Relaxed structures from a DFT study of interstitial O near the interface of SiO2 on the polar faces of 4H-SiC (model 3)

They can include metastable forms and reference structures, such as a clean host or a free molecule. Learned potentials proposed many of the starting structures, and made any amorphous part.

A periodic cell (C182H16O125Si238, charge +1, net moment 1 μB), relaxed in HSE06:
561
Lattice="10.6704 11.089 0 -11.524 11.089 0 -0.2774 0.1456 26.3739" pbc="T T T"
C 4.12 4.486 0.613
C 3.281 7.472 0.6
C 3.699 15.58 0.606
C 2.85 18.573 0.591
C 1.954 2.176 0.748
C -0.965 3.007 0.743
C -5.586 9.644 0.679
C 5.512 9.633 0.696
C -0.38 11.132 0.746
C -3.481 11.868 0.658
C 7.609 11.87 0.685
C -6.494 12.607 0.696
C 4.608 12.606 0.708
C 1.539 13.262 0.745
C -1.382 14.091 0.714
C -4.388 14.845 0.675
C 6.713 14.849 0.682
C 0.733 16.305 0.745
C 1.16 5.214 0.764
C -1.794 5.96 0.803
C -4.78 6.706 0.764
C 6.313 6.701 0.77
C 0.341 8.163 0.801
C -2.578 8.97 0.815
C 8.517 8.978 0.809
C -8.686 10.409 0.835
C 2.418 10.402 0.837
C -11.485 11.138 0.758
C -2.221 17.054 0.781
C -0.09 19.259 0.794
Si -7.816 13.829 1.227
Si 3.294 13.835 1.236
Si 0.728 3.491 1.349
Si -2.246 4.237 1.329
Si 2.871 5.733 1.278
Si -6.082 7.938 1.299
Si 5.013 7.93 1.314
Si -6.91 10.879 1.28
Si 4.191 10.876 1.289
Si -1.742 12.343 1.264
Si 9.347 12.348 1.285
Si -4.779 13.101 1.289
Si 6.315 13.111 1.315
Si 0.31 14.579 1.329
Si -2.663 15.321 1.293
Si -5.675 16.061 1.298
Si 5.425 16.066 1.304
Si 2.444 16.827 1.264
Si -3.489 18.295 1.331
Si -0.1 6.449 1.38
Si -3.063 7.197 1.351
Si 2.035 8.65 1.38
Si -0.862 9.438 1.408
Si -3.915 10.175 1.358
Si 7.18 10.176 1.375
Si -0.526 17.542 1.363
Si 1.605 19.745 1.375
Si -1.292 20.531 1.41
Si -9.898 11.628 1.626
Si 1.205 11.626 1.62
C -7.81 13.837 3.15
C 0.75 3.493 3.241
C -2.239 4.231 3.224
C 2.894 5.723 3.197
C -3.076 7.208 3.234
C -6.085 7.937 3.196
C 5.013 7.929 3.218
C -3.923 10.15 3.231
C 7.169 10.156 3.248
C -6.929 10.881 3.196
C 4.173 10.879 3.205
C -1.785 12.354 3.19
C 9.305 12.36 3.209
C -4.784 13.087 3.174
C 6.305 13.105 3.205
C 3.302 13.844 3.164
C 0.332 14.578 3.221
C -2.648 15.311 3.186
C -5.654 16.053 3.2
C 5.435 16.064 3.195
C 2.462 16.816 3.176
C -0.519 17.545 3.247
C -3.499 18.311 3.213
C -0.091 6.453 3.263
C 2.046 8.658 3.269
C -0.913 9.418 3.285
C 1.615 19.752 3.262
C -1.344 20.511 3.288
C -9.909 11.628 3.418
C 1.194 11.624 3.411
Si 2.46 3.994 3.832
Si -3.519 5.468 3.838
Si 4.59 6.205 3.836
Si -4.371 8.422 3.842
Si 6.728 8.427 3.849
Si -5.218 11.366 3.828
Si -3.074 13.586 3.809
Si 8.015 13.593 3.841
Si -6.089 14.299 3.759
Si 5.014 14.34 3.818
Si 2.042 15.085 3.821
Si -0.94 15.818 3.84
Si -3.905 16.564 3.774
Si 4.16 17.3 3.827
Si 0.312 1.788 3.912
Si -0.531 4.731 3.867
Si 1.615 6.94 3.881
Si -1.368 7.691 3.881
Si -7.352 9.162 3.857
Si 3.745 9.163 3.871
Si 0.773 9.88 3.946
Si -2.212 10.643 3.864
Si 8.882 10.648 3.877
Si 5.877 11.383 3.851
Si -8.179 12.129 3.884
Si 2.922 12.132 3.884
Si -0.107 12.875 3.897
Si 1.189 18.029 3.866
Si -1.792 18.783 3.874
Si 0.343 20.97 3.946
C -6.077 14.278 5.644
C 2.466 3.997 5.739
C -3.518 5.469 5.734
C -4.374 8.415 5.735
C 6.724 8.422 5.747
C -5.218 11.353 5.721
C 5.875 11.379 5.745
C -3.076 13.589 5.715
C 8.012 13.597 5.739
C 5.02 14.342 5.718
C 2.047 15.087 5.724
C -0.924 15.823 5.734
C -3.881 16.561 5.658
C 4.161 17.303 5.725
C 0.321 1.786 5.792
C -0.523 4.737 5.761
C 4.627 6.176 5.786
C 1.623 6.946 5.775
C -1.375 7.691 5.77
C -7.358 9.17 5.753
C 3.744 9.161 5.767
C 0.765 9.897 5.82
C -2.225 10.639 5.757
C 8.869 10.645 5.769
C -8.192 12.135 5.775
C 2.906 12.131 5.77
C -0.099 12.872 5.779
C 1.186 18.039 5.759
C -1.806 18.78 5.77
C 0.334 20.989 5.819
Si -5.569 15.986 6.069
Si -4.782 13.062 6.309
Si -2.613 15.314 6.316
Si 5.44 16.071 6.347
Si 0.755 3.512 6.392
Si -2.234 4.24 6.359
Si 2.883 5.707 6.402
Si -0.097 6.463 6.394
Si -3.089 7.192 6.364
Si -6.083 7.932 6.366
Si 5.026 7.939 6.396
Si 2.042 8.668 6.42
Si -0.951 9.409 6.411
Si -3.934 10.127 6.359
Si 7.157 10.15 6.375
Si -6.925 10.887 6.377
Si 4.173 10.895 6.387
Si -9.913 11.641 6.404
Si 1.19 11.639 6.402
Si -1.798 12.36 6.372
Si 9.286 12.372 6.386
Si 6.299 13.11 6.351
Si -7.78 13.865 6.362
Si 3.322 13.862 6.365
Si 0.352 14.597 6.373
Si 2.464 16.809 6.369
Si -0.517 17.552 6.381
Si -3.518 18.286 6.358
Si 1.615 19.756 6.407
Si -1.38 20.503 6.411
O -5.202 15.608 7.749
C -2.23 4.248 8.24
C -3.095 7.197 8.247
C -3.937 10.109 8.247
C -1.796 12.358 8.249
C -4.775 13.024 8.203
C 6.293 13.112 8.234
C 3.311 13.873 8.246
C -2.573 15.313 8.208
C 5.431 16.077 8.232
C 0.755 3.519 8.283
C 2.793 5.761 8.291
C -0.125 6.489 8.283
C -6.095 7.936 8.254
C 4.969 8.021 8.283
C 2.018 8.692 8.309
C -0.959 9.42 8.301
C 7.151 10.146 8.265
C -6.936 10.899 8.258
C 4.148 10.926 8.268
C -9.919 11.647 8.297
C 1.178 11.65 8.297
C 9.288 12.37 8.261
C -7.777 13.891 8.254
C 0.364 14.601 8.263
C 2.453 16.82 8.259
C -0.525 17.565 8.272
C -3.536 18.279 8.252
C 1.604 19.768 8.295
C -1.382 20.509 8.301
C -5.987 16.389 8.578
Si -3.946 3.757 8.835
Si -4.172 14.65 8.79
Si 2.032 2.283 8.924
Si -0.959 3.003 8.879
Si 1.117 5.259 8.931
Si -1.82 5.981 8.883
Si -4.798 6.715 8.864
Si -2.655 8.899 8.918
Si 8.444 8.925 8.924
Si -5.656 9.655 8.879
Si 5.423 9.72 8.9
Si -8.642 10.404 8.914
Si 2.451 10.417 8.925
Si -0.529 11.141 8.929
Si 10.559 11.15 8.933
Si -3.492 11.812 8.852
Si 7.581 11.879 8.866
Si -6.52 12.628 8.873
Si 4.573 12.647 8.875
Si 1.629 13.374 8.918
Si -1.32 14.071 8.864
Si 3.722 15.587 8.885
Si 0.755 16.332 8.908
Si -2.227 17.068 8.882
Si 2.875 18.532 8.918
Si -0.1 19.287 8.944
Si 3.948 4.509 9.01
Si 6.283 6.915 8.98
Si 3.274 7.469 8.951
Si 0.315 8.203 8.954
C -4.387 14.865 10.611
C -3.944 3.763 10.696
C -4.791 6.723 10.739
C -3.527 11.862 10.718
C 7.569 11.868 10.735
C -6.548 12.637 10.749
C -1.381 14.088 10.738
C -0.122 0.073 10.841
C 2.032 2.295 10.831
C -0.959 2.999 10.756
C 1.146 5.256 10.829
C -1.795 5.992 10.766
C 6.31 6.786 10.821
C -2.651 8.909 10.829
C -5.663 9.658 10.761
C 5.428 9.678 10.783
C -8.651 10.414 10.805
C 2.446 10.419 10.819
C -0.548 11.162 10.837
C 4.557 12.64 10.757
C 1.612 13.388 10.824
C 3.708 15.589 10.776
C 0.74 16.34 10.805
C -2.219 17.089 10.76
C 2.862 18.53 10.825
C -3.074 20.007 10.836
C 4.073 4.498 10.861
C 3.283 7.447 10.859
C 0.324 8.22 10.873
C -0.098 19.307 10.861
Si -2.228 4.255 11.31
Si -5.233 4.995 11.299
Si -4.819 13.114 11.254
Si 6.286 13.121 11.281
Si -2.648 15.352 11.283
Si -5.685 16.107 11.268
Si 0.722 3.525 11.42
Si -3.089 7.166 11.435
Si -6.084 7.926 11.383
Si 4.996 7.963 11.435
Si -3.952 10.141 11.38
Si 7.146 10.154 11.393
Si -6.936 10.898 11.385
Si 4.158 10.915 11.405
Si -9.928 11.654 11.44
Si 1.17 11.662 11.441
Si -1.864 12.388 11.419
Si 9.23 12.391 11.43
Si 0.307 14.616 11.406
Si 2.825 5.727 11.529
Si -0.111 6.493 11.477
Si -9.055 8.706 11.488
Si 2.032 8.716 11.511
Si -0.961 9.448 11.517
Si -7.79 13.866 11.504
Si 3.326 13.883 11.471
Si 2.437 16.802 11.471
Si -0.518 17.579 11.46
Si -3.497 18.275 11.468
Si -1.379 20.538 11.517
C -2.198 4.269 13.129
C -5.251 5.001 13.111
C -4.817 13.108 13.056
C 6.279 13.099 13.088
C -2.633 15.357 13.099
C -5.677 16.091 13.087
C -3.968 10.124 13.249
C 0.699 3.533 13.297
C -6.079 7.894 13.253
C 5.01 7.905 13.294
C 7.133 10.123 13.262
C -6.915 10.899 13.265
C 4.179 10.903 13.286
C -9.926 11.692 13.319
C 1.167 11.698 13.32
C -1.926 12.408 13.34
C 0.269 14.626 13.282
C -0.077 6.508 13.392
C -3.083 7.12 13.357
C -9.024 8.739 13.418
C 2.067 8.745 13.444
C 9.173 12.404 13.351
C 3.358 13.889 13.447
C 2.428 16.781 13.427
C -0.497 17.592 13.377
C -3.499 18.211 13.38
C 2.843 5.699 13.472
C -0.957 9.479 13.474
C -7.739 13.879 13.466
C -1.376 20.564 13.473
Si 0.228 1.809 13.841
Si -4.369 8.366 13.833
Si -5.207 11.441 13.75
Si 5.891 11.439 13.777
Si -0.201 12.905 13.834
Si -3.254 13.76 13.831
Si -2.826 2.671 13.853
Si -0.595 4.778 13.894
Si -3.573 5.279 13.871
Si 4.626 6.152 13.865
Si 6.732 8.37 13.852
Si -8.173 12.121 13.925
Si 2.92 12.134 13.923
Si -5.883 14.407 13.864
Si 5.213 14.407 13.88
Si -1.027 15.866 13.874
Si -4 16.366 13.857
Si 4.197 17.242 13.855
Si -1.401 7.702 14.015
Si -7.249 9.176 13.952
Si 3.84 9.186 13.988
Si -2.333 10.679 13.988
Si 8.771 10.676 13.997
Si 1.949 15.021 14.033
Si 1.218 18.104 14.029
Si -1.81 18.79 14.022
Si 2.373 3.925 14.057
Si 1.628 7.023 14.062
Si -10.298 10.008 14.064
Si 0.789 10.018 14.072
C -3.946 3.747 15.092
C -4.371 14.832 15.07
O 0.077 1.872 15.45
O -5.075 11.684 15.36
O 6.028 11.66 15.389
O -0.356 12.982 15.442
O -0.894 4.849 15.522
O -6.251 5.95 15.463
O 4.883 5.929 15.466
H -1.427 7.678 15.496
O -4.401 8.267 15.455
O 6.704 8.273 15.473
O -8.113 11.931 15.543
O 2.974 11.95 15.543
O -1.355 15.934 15.499
H -1.81 18.765 15.503
O -6.875 9.158 15.578
O 4.222 9.165 15.614
O -2.655 10.698 15.618
O 8.455 10.684 15.629
O 2.031 3.637 15.68
O 1.734 7.233 15.694
O -10.095 10.255 15.707
O 0.988 10.276 15.713
O 1.603 14.745 15.659
O 1.346 18.316 15.661
H -3.944 3.742 16.177
H -4.369 14.826 16.155
Si -4.002 11.125 16.433
Si 0.992 2.65 16.522
Si -5.557 8.757 16.476
Si 5.549 8.758 16.499
Si 7.113 11.11 16.454
Si 0.566 13.762 16.508
Si -9.141 11.262 16.596
Si 1.946 11.283 16.597
Si -0.589 4.893 17.109
Si 4.719 6.048 17.062
Si -1.033 15.998 17.085
Si 4.271 17.147 17.06
Si 1.857 6.767 17.241
O -4.816 9.973 17.249
Si 1.426 17.867 17.215
O 6.3 9.962 17.279
O -9.838 12.539 17.333
O 1.254 12.566 17.328
O -3.632 12.307 17.447
O -0.023 3.43 17.507
O 0.601 5.857 17.513
O 3.18 5.891 17.458
O -5.896 7.545 17.487
O 5.219 7.533 17.496
O 7.497 12.289 17.465
O -0.442 14.549 17.494
O 0.142 16.991 17.456
O 2.736 16.979 17.469
O -8.39 10.539 17.813
O 2.685 10.552 17.817
O -6.018 15.949 17.796
O 5.065 15.961 17.788
O -1.773 5.514 18.025
O -2.206 16.603 18.025
O 1.828 7.845 18.442
O 1.393 18.946 18.416
Si -3.92 12.756 18.95
Si 7.18 12.763 18.954
O -4.477 14.27 19.009
O 6.601 14.268 18.977
Si -5.789 15.194 19.204
Si 5.293 15.192 19.189
O -0.587 7.652 19.44
Si -8.51 10.536 19.428
Si 2.567 10.544 19.431
Si -1.905 17.376 19.447
O -1.01 18.743 19.433
Si -1.474 6.28 19.451
O -7.044 14.268 19.632
O 4.039 14.264 19.616
Si 0.91 8.221 19.737
O -4.995 11.775 19.674
O 6.112 11.778 19.682
Si 0.488 19.313 19.723
O -9.93 9.832 19.845
O 1.153 9.831 19.85
O -2.521 12.663 19.758
O 8.569 12.714 19.784
O -7.256 9.62 19.91
O 3.825 9.634 19.915
O -2.922 6.69 20.013
O -3.354 17.804 19.994
O -8.446 12.032 20.063
O 2.625 12.039 20.065
O -5.107 5.212 20.327
O -5.525 16.316 20.331
O -0.688 5.176 20.356
O -1.134 16.278 20.371
O -5.223 7.858 20.525
O 5.862 7.878 20.5
Si -4.324 6.544 20.79
Si -7.665 13.273 20.761
Si 3.418 13.278 20.753
Si -4.753 17.663 20.774
Si -6.316 8.939 21.036
Si 4.769 8.948 21.032
O 1.357 7.627 21.188
O 0.94 18.715 21.17
Si -5.235 11.692 21.285
Si 5.854 11.698 21.29
Si -2.447 12.736 21.363
Si 8.624 12.789 21.39
O -5.503 10.163 21.735
O 5.582 10.169 21.739
O -6.483 12.635 21.667
O 4.599 12.638 21.658
O 2.503 14.156 21.747
O -1.677 3.192 21.834
Si -0.736 4.497 21.818
O -8.586 14.143 21.756
O -2.041 14.219 21.797
Si -1.164 15.563 21.817
O 3.809 8.145 22.044
O -7.286 8.155 22.05
O -1.399 11.683 21.984
O 9.692 11.758 22.013
O -3.905 12.319 21.96
O 7.174 12.335 21.977
O 2.802 5.703 22.098
O 2.386 16.805 22.099
Si 2.476 7.279 22.304
Si 2.049 18.378 22.3
O 0.704 4.143 22.425
O -3.983 6.35 22.365
O 0.284 15.261 22.436
O -4.41 17.501 22.35
Si 2.302 4.256 22.618
Si 1.883 15.359 22.619
O -1.438 5.566 22.783
O -1.919 16.568 22.807
O -2.302 9.58 23.273
O 8.742 9.654 23.272
Si -2.84 5.965 23.428
Si -1.578 11.02 23.437
Si -3.287 17.092 23.424
Si 9.498 11.075 23.454
O 2.039 7.584 23.873
O 1.6 18.694 23.863
O -11.228 11.038 24.126
O -0.112 11.031 24.115
O 2.695 4.189 24.206
O 2.295 15.283 24.201
O -2.472 7.236 24.334
O -2.821 18.374 24.273
Si -3.023 8.718 24.435
O -2.501 11.867 24.447
Si -3.442 19.827 24.427
O -3.298 4.852 24.478
O -4.631 8.656 24.527
O 8.6 11.933 24.479
O -3.842 16.068 24.515
O 6.48 8.595 24.559
O -6.274 15.145 24.631
O 4.866 15.243 24.616
O -7.129 9.116 24.698
O 3.987 9.081 24.706
O -5.161 11.135 24.682
O 5.977 11.071 24.689
O -4.308 13.542 24.662
O 6.666 13.488 24.688
O 4.094 6.378 24.775
O 3.654 17.5 24.771
Si 3.909 4.797 25.112
Si -7.922 7.736 25.053
Si 3.188 7.707 25.06
Si 3.496 15.917 25.108
Si 5.405 9.647 25.215
Si -5.709 9.691 25.196
Si -3.921 12.081 25.179
Si 7.164 12.067 25.207
Si -4.777 14.962 25.196
Si 6.336 14.953 25.2
Si -10.706 11.484 25.574
Si 0.409 11.473 25.566
O 1.354 1.966 25.727
O 0.953 13.041 25.721
O -2.526 9.393 25.808
O 8.565 9.421 25.804
O 1.753 10.539 25.803
O -9.356 10.556 25.804
H -1.206 3.175 26.02
H 0.834 5.354 26.04
H 6.044 6.849 26.049
H -5.038 6.855 26.043
H -6.772 12.73 25.972
H 4.341 12.731 25.984
H -1.614 14.25 25.991
H 0.403 16.446 26.021
H -2.038 6.123 26.088
H 0.065 8.316 26.078
H -2.462 17.228 26.066
H -0.368 19.421 26.072
